| compound | symmetry | case | theory | remark | result |
|---|---|---|---|---|---|
| TiPt2Cu | P4/mmm | (110)-oriented surface, 4.6 Å film | HSE06 | - | theoretical band gap 0.00 eV |
| Hf2GaN | R-3m | (11-20)-oriented surface, 9.5 Å film | mBEEF | doubtful: it includes the strain energy of another functional's geometry | surface energy 1.86 J/m² |
| PdCu2Sn2 | P-6m2 | Pt substituting for Pd, 1 in 6 | r²SCAN | - | lattice constant a 4.441 Å; lattice constant c 5.285 Å; mean distance from the doped site to its 11 nearest neighbours 2.782 Å; change in volume per atom 0.294 % |
| InGa3Al2As6 | C2 | (100)-oriented surface, 18.2 Å film | HISS+SOC | - | theoretical smallest direct gap 1.712 eV |
| monoclinic CaGe2O5 | - | zinc dopant on a calcium site, 1 in 4 | GW (G0W0@r2SCAN) | - | theoretical widest gap near the Fermi level 4.890 eV; theoretical gap between filled and empty levels 4.890 eV |
| MgPdF4 | - | film, in (010) orientation,, about 13 Å thick ({110} on the underlying tetragonal axes), with Br for the outermost F | HSE06 | - | theoretical band gap 0.00 eV |
| Pd5S2 | C2/c | (001)-oriented surface, 8.0 Å film | r²SCAN | - | work function 5.22 eV |
| HfSn4S3Se7 | P3m1 | aluminum dopant on a tin site (site 3 of 4), 1 in 12 | r2SCAN+rVV10 | - | lattice constant a 3.744 Å; lattice constant c 30.44 Å; mean distance from the doped site to its 6 nearest neighbours 2.540 Å; change in volume per atom -1.810 % |
| V5WRu4 | P4/mmm | (110) surface, 6.3 Å film | r²SCAN | - | work function 4.76 eV |
| Hf3ZrPd2 | P4mm | neutral antisite zirconium on the hafnium sublattice (next to 9 Hf and 5 Pd), 24-atom cell, from the pure elements | PET-OMat-S (machine-learned potential) | - | defect formation energy 0.05 eV |
| RbIO2F2 (rubidium difluoroiodate) | Pca21 | - | HSE06 | - | theoretical widest gap near the Fermi level 5.986 eV; theoretical gap between filled and empty levels 5.986 eV |
| CoIrAl2O8 | Immm | - | MACE-MPA-0 (machine-learned potential) | - | volume 9.8 Å³ per atom |
| YBiO2F2 | P-4m2 | neutral oxygen self-interstitial, 24-atom cell, from the pure elements | PBEsol | - | defect formation energy 1.23 eV |
| CaMg2Ir | Cmcm | indium dopant on a magnesium site, 1 in 16 | r2SCAN+SOC | doubtful: it includes the strain energy of another functional's geometry | substitution energy -0.44 eV |
| Lu2Si2O7 (lutetium disilicate) | C2/m | rhodium dopant on a silicon site, 16.7% Rh | TASK | - | net spin moment of the cell 1 μB; largest spin moment on one atom 0.597 μB |
| NbNiAl2 | I-4m2 | - | MS1 | doubtful: it includes the strain energy of another functional's geometry | energy of formation -0.27 eV per atom |
| Ba2TbSbO6 | Fm-3m | (110)-oriented surface, 8.9 Å film | HSE06 | - | electron affinity 2.91 eV |
| UScS3 | Cmcm | yttrium dopant on a scandium site, 1 in 6 | LDA | - | density of states within about 0.4 eV of the Fermi level 1.404 states/eV per atom; spin polarisation near the Fermi level 76.42 %; net spin moment of the cell 14.34 μB; largest spin moment on one atom 1.990 μB |
| Ni5B3 | Fmmm | - | optB88-vdW | - | density of states within about 0.4 eV of the Fermi level 0.493 states/eV per atom |
| MgNiPd3Ag4 | Imm2 | - | SevenNet-l3i5 (machine-learned potential) | - | volume 16.3 Å³ per atom |
| Rh2Pd7 | P-31m | (10-10)-oriented surface, 12.3 Å film | HSE06 | - | theoretical band gap 0.00 eV |
| V6GeSb | Pm-3 | - | HSE06 | - | density of states within about 0.4 eV of the Fermi level 0.687 states/eV per atom |
| MnFeGe | Pnma | (001)-oriented surface, 11.2 Å film | HSE06 | doubtful: it includes the strain energy of another functional's geometry | surface energy 1.38 J/m² |
| chalcopyrite-type zinc tin diphosphide | - | sulfur dopant on a phosphorus site, 1 in 16 | r²SCAN | - | substitution energy 0.30 eV |
| Sr2Hg3Al | P-6m2 | - | r²SCAN | - | density 7.941 g/cm³; mean distance to the nearest neighbour 3.053 Å; lattice constant a 4.922 Å; lattice constant c 8.015 Å; mean distance from Hg to its 3 nearest neighbours 2.841 Å |
| layered perovskite Sr2VO4 | - | chlorine dopant on an oxygen site (next to 1 V), 1 in 20 | HSE03 | - | net spin moment of the cell 6 μB; largest spin moment on one atom 1.045 μB |
| SrAuBi | P63mc | (11-20) surface, 9.6 Å film | PBEsol | - | mean distance to the nearest neighbour 2.940 Å; distance between the film's outermost nuclei 7.649 Å; shortest distance between two atoms 2.844 Å |
| D022 NbAl3 | I4/mmm | Zn substituting for Nb, 1 in 9 | HSE06 | - | density of states within about 0.4 eV of the Fermi level 0.153 states/eV per atom |
| TiBi2 | I4/mcm | - | PBEsol | - | volume 23.5 Å³ per atom |
| UCuPO | P4/nmm | (100)-oriented surface, 3.7 Å film | LDA+U | doubtful: it includes the strain energy of another functional's geometry | surface energy 1.49 J/m² |
| Pb2Cd2SnSe5 | R-3m | (010)-oriented surface, 8.4 Å film | HSE06 | - | mean distance to the nearest neighbour 2.713 Å; distance between the film's outermost nuclei 7.128 Å; shortest distance between two atoms 2.625 Å |
| Si3C2Ge | Pmn21 | (100)-oriented surface, 7.8 Å film | HSE06 | - | theoretical smallest direct gap 0.880 eV |